Crystal; Case; Functional; Remark; Result
gaseous MoCl4I; name: tetrachloroiodomolybdenum; binary-encounter-Bethe (BEB) theory on G0W0 levels//ωB97X-D3(BJ); not checked against measurements; "electron-impact ionization rate coefficient (Maxwellian electrons, kT = 2 eV) 6.9e-16 m³/s; electron-impact ionization rate coefficient (Maxwellian electrons, kT = 3 eV) 5.8e-15 m³/s; electron-impact ionization rate coefficient (Maxwellian electrons, kT = 5 eV) 3.8e-14 m³/s; electron-impact ionization rate coefficient (Maxwellian electrons, kT = 10 eV) 1.9e-13 m³/s"
gaseous SiCl3(hmds); name: (bis(trimethylsilyl)amino)trichlorosilane; binary-encounter-Bethe (BEB) theory on G0W0 levels//ωB97X-D3(BJ); not checked against measurements; "electron-impact ionization rate coefficient (Maxwellian electrons, kT = 2 eV) 7.2e-16 m³/s; electron-impact ionization rate coefficient (Maxwellian electrons, kT = 3 eV) 7e-15 m³/s; electron-impact ionization rate coefficient (Maxwellian electrons, kT = 5 eV) 5.1e-14 m³/s; electron-impact ionization rate coefficient (Maxwellian electrons, kT = 10 eV) 2.8e-13 m³/s"
gaseous Sb(OMe); name: methoxoantimony; binary-encounter-Bethe (BEB) theory on G0W0 levels//ωB97X-D3(BJ); not checked against measurements; "electron-impact ionization rate coefficient (Maxwellian electrons, kT = 2 eV) 6.4e-16 m³/s; electron-impact ionization rate coefficient (Maxwellian electrons, kT = 3 eV) 3.8e-15 m³/s; electron-impact ionization rate coefficient (Maxwellian electrons, kT = 5 eV) 1.9e-14 m³/s; electron-impact ionization rate coefficient (Maxwellian electrons, kT = 10 eV) 8e-14 m³/s"
gaseous WO3; name: tungsten trioxide; binary-encounter-Bethe (BEB) theory on G0W0 levels//ωB97X-D3(BJ); not checked against measurements; "electron-impact ionization rate coefficient (Maxwellian electrons, kT = 2 eV) 1.3e-16 m³/s; electron-impact ionization rate coefficient (Maxwellian electrons, kT = 3 eV) 1.3e-15 m³/s; electron-impact ionization rate coefficient (Maxwellian electrons, kT = 5 eV) 1e-14 m³/s; electron-impact ionization rate coefficient (Maxwellian electrons, kT = 10 eV) 5.8e-14 m³/s"
gaseous GeCl2Br; name: bromodichlorogermyl radical; binary-encounter-Bethe (BEB) theory on G0W0 levels//ωB97X-D3(BJ); not checked against measurements; "electron-impact ionization rate coefficient (Maxwellian electrons, kT = 2 eV) 3.4e-16 m³/s; electron-impact ionization rate coefficient (Maxwellian electrons, kT = 3 eV) 3.1e-15 m³/s; electron-impact ionization rate coefficient (Maxwellian electrons, kT = 5 eV) 2.1e-14 m³/s; electron-impact ionization rate coefficient (Maxwellian electrons, kT = 10 eV) 1.1e-13 m³/s"
gaseous CoOF2; name: difluorooxocobalt; binary-encounter-Bethe (BEB) theory on Hartree-Fock orbitals with an ωB97M-V threshold; "not checked against measurements; its ionization threshold is unsure"; electron-impact ionization rate coefficient (Maxwellian electrons, kT = 2 eV) 1e-17 m³/s
gaseous CoOBr2; name: dibromooxocobalt; binary-encounter-Bethe (BEB) theory on G0W0 levels//ωB97X-D3(BJ); not checked against measurements; "electron-impact ionization rate coefficient (Maxwellian electrons, kT = 2 eV) 2.8e-16 m³/s; electron-impact ionization rate coefficient (Maxwellian electrons, kT = 3 eV) 2.5e-15 m³/s; electron-impact ionization rate coefficient (Maxwellian electrons, kT = 5 eV) 1.7e-14 m³/s; electron-impact ionization rate coefficient (Maxwellian electrons, kT = 10 eV) 8.7e-14 m³/s"
gaseous ZrS2; name: zirconium disulfide; binary-encounter-Bethe (BEB) theory on G0W0 levels//ωB97X-D3(BJ); not checked against measurements; "electron-impact ionization rate coefficient (Maxwellian electrons, kT = 2 eV) 1.3e-15 m³/s; electron-impact ionization rate coefficient (Maxwellian electrons, kT = 3 eV) 8.2e-15 m³/s; electron-impact ionization rate coefficient (Maxwellian electrons, kT = 5 eV) 4e-14 m³/s; electron-impact ionization rate coefficient (Maxwellian electrons, kT = 10 eV) 1.5e-13 m³/s"
gaseous AlMe2(AsH3); name: (arsine)dimethylaluminium; binary-encounter-Bethe (BEB) theory on G0W0 levels//ωB97X-D3(BJ); not checked against measurements; "electron-impact ionization rate coefficient (Maxwellian electrons, kT = 2 eV) 1.6e-15 m³/s; electron-impact ionization rate coefficient (Maxwellian electrons, kT = 3 eV) 7.6e-15 m³/s; electron-impact ionization rate coefficient (Maxwellian electrons, kT = 5 eV) 3.5e-14 m³/s; electron-impact ionization rate coefficient (Maxwellian electrons, kT = 10 eV) 1.4e-13 m³/s"
gaseous GaMe2(dmae); name: (2-dimethylaminoethoxo)dimethylgallium; binary-encounter-Bethe (BEB) theory on G0W0 levels//ωB97X-D3(BJ); not checked against measurements; "electron-impact ionization rate coefficient (Maxwellian electrons, kT = 2 eV) 6.2e-16 m³/s; electron-impact ionization rate coefficient (Maxwellian electrons, kT = 3 eV) 4.9e-15 m³/s; electron-impact ionization rate coefficient (Maxwellian electrons, kT = 5 eV) 3.2e-14 m³/s; electron-impact ionization rate coefficient (Maxwellian electrons, kT = 10 eV) 1.7e-13 m³/s"
gaseous GaMe2(SMe); name: (methanethiolato)dimethylgallium; binary-encounter-Bethe (BEB) theory on G0W0 levels//ωB97X-D3(BJ); not checked against measurements; "electron-impact ionization rate coefficient (Maxwellian electrons, kT = 2 eV) 6.1e-16 m³/s; electron-impact ionization rate coefficient (Maxwellian electrons, kT = 3 eV) 4.4e-15 m³/s; electron-impact ionization rate coefficient (Maxwellian electrons, kT = 5 eV) 2.6e-14 m³/s; electron-impact ionization rate coefficient (Maxwellian electrons, kT = 10 eV) 1.3e-13 m³/s"
gaseous YF; name: yttrium monofluoride; binary-encounter-Bethe (BEB) theory on G0W0 levels//ωB97X-D3(BJ); not checked against measurements; "electron-impact ionization rate coefficient (Maxwellian electrons, kT = 2 eV) 2.4e-15 m³/s; electron-impact ionization rate coefficient (Maxwellian electrons, kT = 3 eV) 9.3e-15 m³/s; electron-impact ionization rate coefficient (Maxwellian electrons, kT = 5 eV) 3.1e-14 m³/s; electron-impact ionization rate coefficient (Maxwellian electrons, kT = 10 eV) 8.8e-14 m³/s"
gaseous Ga(O2CH)3; name: tris(formato)gallium; binary-encounter-Bethe (BEB) theory on G0W0 levels//ωB97X-D3(BJ); not checked against measurements; "electron-impact ionization rate coefficient (Maxwellian electrons, kT = 2 eV) 1.5e-16 m³/s; electron-impact ionization rate coefficient (Maxwellian electrons, kT = 3 eV) 1.7e-15 m³/s; electron-impact ionization rate coefficient (Maxwellian electrons, kT = 5 eV) 1.4e-14 m³/s; electron-impact ionization rate coefficient (Maxwellian electrons, kT = 10 eV) 9.1e-14 m³/s"
gaseous AlH(SH); name: hydrido(sulfanyl)aluminium; binary-encounter-Bethe (BEB) theory on G0W0 levels//ωB97X-D3(BJ); not checked against measurements; "electron-impact ionization rate coefficient (Maxwellian electrons, kT = 2 eV) 5.4e-16 m³/s; electron-impact ionization rate coefficient (Maxwellian electrons, kT = 3 eV) 3.5e-15 m³/s; electron-impact ionization rate coefficient (Maxwellian electrons, kT = 5 eV) 1.8e-14 m³/s; electron-impact ionization rate coefficient (Maxwellian electrons, kT = 10 eV) 7.7e-14 m³/s"
gaseous SnMe3Ph; name: trimethyl(phenyl)tin; binary-encounter-Bethe (BEB) theory on G0W0 levels//ωB97X-D3(BJ); not checked against measurements; "electron-impact ionization rate coefficient (Maxwellian electrons, kT = 2 eV) 9.6e-16 m³/s; electron-impact ionization rate coefficient (Maxwellian electrons, kT = 3 eV) 7.1e-15 m³/s; electron-impact ionization rate coefficient (Maxwellian electrons, kT = 5 eV) 4.3e-14 m³/s; electron-impact ionization rate coefficient (Maxwellian electrons, kT = 10 eV) 2.1e-13 m³/s"
gaseous MoH2F3; name: trifluorodihydridomolybdenum; binary-encounter-Bethe (BEB) theory on G0W0 levels//ωB97X-D3(BJ); not checked against measurements; "electron-impact ionization rate coefficient (Maxwellian electrons, kT = 2 eV) 1e-16 m³/s; electron-impact ionization rate coefficient (Maxwellian electrons, kT = 3 eV) 9.7e-16 m³/s; electron-impact ionization rate coefficient (Maxwellian electrons, kT = 5 eV) 7.7e-15 m³/s; electron-impact ionization rate coefficient (Maxwellian electrons, kT = 10 eV) 4.8e-14 m³/s"
gaseous Al2Cl6; name: aluminium trichloride dimer; binary-encounter-Bethe (BEB) theory on G0W0 levels//ωB97X-D3(BJ); not checked against measurements; "electron-impact ionization rate coefficient (Maxwellian electrons, kT = 2 eV) 3e-16 m³/s; electron-impact ionization rate coefficient (Maxwellian electrons, kT = 3 eV) 3.4e-15 m³/s; electron-impact ionization rate coefficient (Maxwellian electrons, kT = 5 eV) 2.8e-14 m³/s; electron-impact ionization rate coefficient (Maxwellian electrons, kT = 10 eV) 1.6e-13 m³/s"
gaseous InMe2(OMe); name: methoxodimethylindium; binary-encounter-Bethe (BEB) theory on Hartree-Fock orbitals with an ωB97M-V threshold; not checked against measurements; "electron-impact ionization rate coefficient (Maxwellian electrons, kT = 2 eV) 4.6e-16 m³/s; electron-impact ionization rate coefficient (Maxwellian electrons, kT = 3 eV) 3.3e-15 m³/s; electron-impact ionization rate coefficient (Maxwellian electrons, kT = 5 eV) 2e-14 m³/s"
gaseous Ru(C2H4)(CO)4; name: tetracarbonyl(ethylene)ruthenium; binary-encounter-Bethe (BEB) theory on G0W0 levels//ωB97X-D3(BJ); not checked against measurements; "electron-impact ionization rate coefficient (Maxwellian electrons, kT = 2 eV) 7.8e-16 m³/s; electron-impact ionization rate coefficient (Maxwellian electrons, kT = 3 eV) 5.2e-15 m³/s; electron-impact ionization rate coefficient (Maxwellian electrons, kT = 5 eV) 3e-14 m³/s; electron-impact ionization rate coefficient (Maxwellian electrons, kT = 10 eV) 1.5e-13 m³/s"
gaseous SiCpH2; name: (cyclopentadienyl)dihydridosilicon; binary-encounter-Bethe (BEB) theory on G0W0 levels//ωB97X-D3(BJ); not checked against measurements; "electron-impact ionization rate coefficient (Maxwellian electrons, kT = 2 eV) 8e-16 m³/s; electron-impact ionization rate coefficient (Maxwellian electrons, kT = 3 eV) 5.1e-15 m³/s; electron-impact ionization rate coefficient (Maxwellian electrons, kT = 5 eV) 2.8e-14 m³/s; electron-impact ionization rate coefficient (Maxwellian electrons, kT = 10 eV) 1.3e-13 m³/s"
gaseous Ge2; name: digermanium; binary-encounter-Bethe (BEB) theory on G0W0 levels//ωB97X-D3(BJ); not checked against measurements; "electron-impact ionization rate coefficient (Maxwellian electrons, kT = 2 eV) 1.6e-15 m³/s; electron-impact ionization rate coefficient (Maxwellian electrons, kT = 3 eV) 7.8e-15 m³/s; electron-impact ionization rate coefficient (Maxwellian electrons, kT = 5 eV) 3.2e-14 m³/s; electron-impact ionization rate coefficient (Maxwellian electrons, kT = 10 eV) 1.1e-13 m³/s"
gaseous AuF2; name: gold difluoride; binary-encounter-Bethe (BEB) theory on Hartree-Fock orbitals with an ωB97M-V threshold; "not checked against measurements; its ionization threshold is unsure"; "electron-impact ionization rate coefficient (Maxwellian electrons, kT = 2 eV) 2.3e-17 m³/s; electron-impact ionization rate coefficient (Maxwellian electrons, kT = 3 eV) 3.4e-16 m³/s"
gaseous B(SiH3)Cl2; name: dichloro(silyl)borane; binary-encounter-Bethe (BEB) theory on G0W0 levels//ωB97X-D3(BJ); not checked against measurements; "electron-impact ionization rate coefficient (Maxwellian electrons, kT = 2 eV) 2.3e-16 m³/s; electron-impact ionization rate coefficient (Maxwellian electrons, kT = 3 eV) 2.3e-15 m³/s; electron-impact ionization rate coefficient (Maxwellian electrons, kT = 5 eV) 1.7e-14 m³/s; electron-impact ionization rate coefficient (Maxwellian electrons, kT = 10 eV) 9.3e-14 m³/s"
gaseous RhBr(CO); name: bromo(carbonyl)rhodium; binary-encounter-Bethe (BEB) theory on G0W0 levels//ωB97X-D3(BJ); not checked against measurements; "electron-impact ionization rate coefficient (Maxwellian electrons, kT = 2 eV) 5.9e-16 m³/s; electron-impact ionization rate coefficient (Maxwellian electrons, kT = 3 eV) 4.1e-15 m³/s; electron-impact ionization rate coefficient (Maxwellian electrons, kT = 5 eV) 2.3e-14 m³/s; electron-impact ionization rate coefficient (Maxwellian electrons, kT = 10 eV) 1e-13 m³/s"
gaseous BMe3(OMe2); name: (dimethyl ether)trimethylboron; binary-encounter-Bethe (BEB) theory on G0W0 levels//ωB97X-D3(BJ); not checked against measurements; "electron-impact ionization rate coefficient (Maxwellian electrons, kT = 2 eV) 3.7e-16 m³/s; electron-impact ionization rate coefficient (Maxwellian electrons, kT = 3 eV) 3.4e-15 m³/s; electron-impact ionization rate coefficient (Maxwellian electrons, kT = 5 eV) 2.4e-14 m³/s; electron-impact ionization rate coefficient (Maxwellian electrons, kT = 10 eV) 1.4e-13 m³/s"
gaseous SiMe2(NC4H8); name: dimethyl(pyrrolidino)silicon; binary-encounter-Bethe (BEB) theory on G0W0 levels//ωB97X-D3(BJ); not checked against measurements; "electron-impact ionization rate coefficient (Maxwellian electrons, kT = 2 eV) 1.1e-15 m³/s; electron-impact ionization rate coefficient (Maxwellian electrons, kT = 3 eV) 6.6e-15 m³/s; electron-impact ionization rate coefficient (Maxwellian electrons, kT = 5 eV) 3.6e-14 m³/s; electron-impact ionization rate coefficient (Maxwellian electrons, kT = 10 eV) 1.8e-13 m³/s"
gaseous Se(NEtMe)2; name: bis(ethylmethylamido)selenium; binary-encounter-Bethe (BEB) theory on Hartree-Fock orbitals with an ωB97M-V threshold; not checked against measurements; "electron-impact ionization rate coefficient (Maxwellian electrons, kT = 2 eV) 8.7e-16 m³/s; electron-impact ionization rate coefficient (Maxwellian electrons, kT = 3 eV) 5.8e-15 m³/s; electron-impact ionization rate coefficient (Maxwellian electrons, kT = 5 eV) 3.4e-14 m³/s; electron-impact ionization rate coefficient (Maxwellian electrons, kT = 10 eV) 1.7e-13 m³/s"
gaseous MgClI; name: chloroiodomagnesium; binary-encounter-Bethe (BEB) theory on G0W0 levels//ωB97X-D3(BJ); not checked against measurements; "electron-impact ionization rate coefficient (Maxwellian electrons, kT = 2 eV) 4.9e-16 m³/s; electron-impact ionization rate coefficient (Maxwellian electrons, kT = 3 eV) 3.8e-15 m³/s; electron-impact ionization rate coefficient (Maxwellian electrons, kT = 5 eV) 2.3e-14 m³/s; electron-impact ionization rate coefficient (Maxwellian electrons, kT = 10 eV) 1e-13 m³/s"
gaseous SiMe2Br; name: bromodimethylsilicon; binary-encounter-Bethe (BEB) theory on G0W0 levels//ωB97X-D3(BJ); not checked against measurements; "electron-impact ionization rate coefficient (Maxwellian electrons, kT = 2 eV) 5.7e-16 m³/s; electron-impact ionization rate coefficient (Maxwellian electrons, kT = 3 eV) 4e-15 m³/s; electron-impact ionization rate coefficient (Maxwellian electrons, kT = 5 eV) 2.4e-14 m³/s; electron-impact ionization rate coefficient (Maxwellian electrons, kT = 10 eV) 1.1e-13 m³/s"
gaseous GaCl(NMe2); name: chloro(dimethylamido)gallium; binary-encounter-Bethe (BEB) theory on G0W0 levels//ωB97X-D3(BJ); not checked against measurements; "electron-impact ionization rate coefficient (Maxwellian electrons, kT = 2 eV) 5.3e-16 m³/s; electron-impact ionization rate coefficient (Maxwellian electrons, kT = 3 eV) 3.8e-15 m³/s; electron-impact ionization rate coefficient (Maxwellian electrons, kT = 5 eV) 2.2e-14 m³/s; electron-impact ionization rate coefficient (Maxwellian electrons, kT = 10 eV) 1.1e-13 m³/s"
gaseous ZrF(NMe2)2; name: bis(dimethylamido)fluorozirconium; binary-encounter-Bethe (BEB) theory on G0W0 levels//ωB97X-D3(BJ); not checked against measurements; "electron-impact ionization rate coefficient (Maxwellian electrons, kT = 2 eV) 1.7e-15 m³/s; electron-impact ionization rate coefficient (Maxwellian electrons, kT = 3 eV) 8.5e-15 m³/s; electron-impact ionization rate coefficient (Maxwellian electrons, kT = 5 eV) 4e-14 m³/s; electron-impact ionization rate coefficient (Maxwellian electrons, kT = 10 eV) 1.8e-13 m³/s"
gaseous Sc(tBu)Cl2; name: (tert-butyl)dichloroscandium; binary-encounter-Bethe (BEB) theory on Hartree-Fock orbitals with an ωB97M-V threshold; not checked against measurements; "electron-impact ionization rate coefficient (Maxwellian electrons, kT = 2 eV) 5e-16 m³/s; electron-impact ionization rate coefficient (Maxwellian electrons, kT = 3 eV) 3.9e-15 m³/s; electron-impact ionization rate coefficient (Maxwellian electrons, kT = 5 eV) 2.6e-14 m³/s; electron-impact ionization rate coefficient (Maxwellian electrons, kT = 10 eV) 1.4e-13 m³/s"